Computed values

Al$_2$ScGaO$_6$ in #51, Pmma ordering, 67% unlike pairs | DFT-PBEsol | average electron effective mass 0.45 m0